{"formula": "Y₂PdAu", "sg": "P2₁/m", "case": "(001) face, outermost layer Y, subsurface Pd", "xc": "r²SCAN", "outward relaxation of surface Y atoms relative to the slab center [Å]": -0.20}
{"formula": "Hf₂In", "sg": "I4/mmm", "case": "(101) face, outermost layer half a layer of In, subsurface Hf", "xc": "r²SCAN", "outward relaxation of surface In atoms relative to the slab center [Å]": -0.09}
{"formula": "BeSiSb2", "sg": "I-42d", "case": "(110) surface, ending in Sb over BeSi", "xc": "r2SCAN+rVV10", "outward relaxation of surface Sb atoms relative to the slab center [Å]": 0.10}
{"formula": "CHKN₂", "sg": "P2₁2₁2₁", "case": "(010) face, outermost layer H, subsurface H and CN₂", "xc": "r2SCAN+rVV10", "outward relaxation of surface H atoms relative to the slab center [Å]": 0.84}
{"formula": "Sr₂FeO₃Br", "sg": "P4/nmm", "case": "(001) face, outermost layer Br, subsurface Sr", "xc": "r2SCAN+U+rVV10", "outward relaxation of surface Br atoms relative to the slab center [Å]": 0.04}
{"formula": "rock-salt TmAs", "case": "(110) face, outermost layer half a layer of TmAs, subsurface TmAs", "xc": "r²SCAN", "outward relaxation of surface Tm atoms relative to the slab center [Å]": -0.26, "outward relaxation of surface As atoms relative to the slab center [Å]": 0.01}
{"formula": "K₂PdCl₄", "sg": "P4/mmm", "case": "(110) face, outermost layer half a layer of K, subsurface Cl", "xc": "r2SCAN+rVV10", "outward relaxation of surface K atoms relative to the slab center [Å]": -0.31}
{"formula": "BaBiBS₄", "sg": "C2/m", "case": "(100) face, outermost layer S, subsurface Bi", "xc": "r²SCAN", "outward relaxation of surface S atoms relative to the slab center [Å]": 0.10}
{"formula": "BeS", "sg": "P4₂/mnm", "case": "(001) face, outermost layer BeS, subsurface BeS", "xc": "r²SCAN", "outward relaxation of surface Be atoms relative to the slab center [Å]": -0.35, "outward relaxation of surface S atoms relative to the slab center [Å]": 0.08}
{"formula": "La₆Bi₅Te", "sg": "C2/m", "case": "(131) face, outermost layer La₆Bi₅Te, subsurface La₆Bi₅Te", "xc": "r2SCAN+rVV10", "outward relaxation of surface La atoms relative to the slab center [Å]": -0.13, "outward relaxation of surface Bi atoms relative to the slab center [Å]": 0.10, "outward relaxation of surface Te atoms relative to the slab center [Å]": 0.05}
{"formula": "BaAg₂MgV₂O₈", "sg": "P3̄", "case": "(0001) face, outermost layer half a layer of Ba, subsurface O", "xc": "r²SCAN", "outward relaxation of surface Ba atoms relative to the slab center [Å]": -0.27}
{"formula": "RbAuUSe₃", "sg": "Cmcm", "case": "(011) face, outermost layer Au, subsurface Se", "xc": "r2SCAN+rVV10", "outward relaxation of surface Au atoms relative to the slab center [Å]": -0.46}
{"formula": "LiB₆C", "sg": "Amm2", "case": "(120) face, outermost layer LiB, subsurface 2 B", "xc": "r²SCAN", "outward relaxation of surface B atoms relative to the slab center [Å]": -0.12, "outward relaxation of surface Li atoms relative to the slab center [Å]": -0.01}
{"formula": "Ba₂GeAs₂", "sg": "P2₁/c", "case": "(010) face, outermost layer Ba, subsurface Ba and 2 As", "xc": "r2SCAN+rVV10", "outward relaxation of surface Ba atoms relative to the slab center [Å]": -0.12}
{"formula": "Ti₂CrPt", "sg": "P4/mmm", "case": "(001) face, outermost layer half a layer of Pt, subsurface Ti", "xc": "r²SCAN", "outward relaxation of surface Pt atoms relative to the slab center [Å]": -0.21}
{"formula": "VO₂", "sg": "P4/ncc", "case": "(110) face, outermost layer 2 O, subsurface VO", "xc": "r2SCAN+U", "outward relaxation of surface O atoms relative to the slab center [Å]": 0.01}
{"formula": "Sr₂As", "sg": "I4/mmm", "case": "(101) face, outermost layer half a layer of Sr, subsurface Sr and As", "xc": "r2SCAN+rVV10", "outward relaxation of surface Sr atoms relative to the slab center [Å]": 0.95}
{"formula": "Ti₂N₂S", "sg": "P6₃/mmc", "case": "(101̄0) face, outermost layer half a layer of S, subsurface TiN", "xc": "r²SCAN", "outward relaxation of surface S atoms relative to the slab center [Å]": 0.10}
{"formula": "C₁₆H₁₂CoN₆S₂", "sg": "C2/c", "case": "(110) face, outermost layer S, subsurface H and CH₂", "xc": "r2SCAN+rVV10", "outward relaxation of surface S atoms relative to the slab center [Å]": -0.05}
{"formula": "Ca₃GeN₃", "sg": "R3̄", "case": "(0001) face, outermost layer 3 Ca, subsurface GeN₃", "xc": "r²SCAN", "outward relaxation of surface Ca atoms relative to the slab center [Å]": -0.19}
{"formula": "PrOs₄B₄", "sg": "P4₂/n", "case": "(100) face, outermost layer B, subsurface B and Os", "xc": "r²SCAN", "outward relaxation of surface B atoms relative to the slab center [Å]": -0.34}
{"formula": "Ba₂VO(PO₄)₂", "sg": "C2/c", "case": "(100) face, outermost layer O, subsurface O and Ba", "xc": "r2SCAN+U", "outward relaxation of surface O atoms relative to the slab center [Å]": 0.01}
{"formula": "Y₆RuRh₅", "sg": "Cmmm", "case": "(010) face, outermost layer Y₂Rh₂, subsurface Y₂RuRh", "xc": "r²SCAN", "outward relaxation of surface Y atoms relative to the slab center [Å]": 0.04, "outward relaxation of surface Rh atoms relative to the slab center [Å]": -0.23}
{"formula": "Y₆RhTe₂", "sg": "Pnma", "case": "(001) face, outermost layer Te, subsurface Y and Y", "xc": "r2SCAN+rVV10", "outward relaxation of surface Te atoms relative to the slab center [Å]": -0.06}
{"formula": "delafossite CuRhO₂", "case": "(011̄2) face, outermost layer O, subsurface CuRh", "xc": "r²SCAN", "outward relaxation of surface O atoms relative to the slab center [Å]": -0.11}
{"formula": "TiIrGe", "sg": "Pnma", "case": "(101) face, outermost layer Ge, subsurface Ti", "xc": "r²SCAN", "outward relaxation of surface Ge atoms relative to the slab center [Å]": 0.15}
{"formula": "LaNiIn₄", "sg": "Cmcm", "case": "(100) face, outermost layer LaNiIn₄, subsurface LaNiIn₄", "xc": "r²SCAN", "outward relaxation of surface La atoms relative to the slab center [Å]": -0.05, "outward relaxation of surface Ni atoms relative to the slab center [Å]": -0.24}
{"formula": "CrH₂", "sg": "I4/mmm", "case": "(101) face, outermost layer H, subsurface Cr", "xc": "r²SCAN", "outward relaxation of surface H atoms relative to the slab center [Å]": 0.16}
{"formula": "GeAsTe₃", "sg": "P3̄1m", "case": "(0001) face, outermost layer 3 Te, subsurface Ge", "xc": "r2SCAN+rVV10", "outward relaxation of surface Te atoms relative to the slab center [Å]": 0.01}
{"formula": "Sc₅NiPd₄", "sg": "P4/mmm", "case": "(110) face, outermost layer Sc₅NiPd₄, subsurface Sc₅NiPd₄", "xc": "r²SCAN", "outward relaxation of surface Ni atoms relative to the slab center [Å]": -0.38, "outward relaxation of surface Pd atoms relative to the slab center [Å]": -0.21}
{"formula": "ordered Hg₀.₇₅Cd₀.₂₅Te", "sg": "P4̄3m", "case": "(100) face, outermost layer half a layer of Hg, subsurface 2 Te", "xc": "r2SCAN+rVV10", "outward relaxation of surface Hg atoms relative to the slab center [Å]": -1.43}
{"formula": "C15 ZrZn₂", "sg": "Fd3̄m", "case": "(100) face, outermost layer half a layer of Zn, subsurface Zr", "xc": "r²SCAN", "outward relaxation of surface Zn atoms relative to the slab center [Å]": -0.14}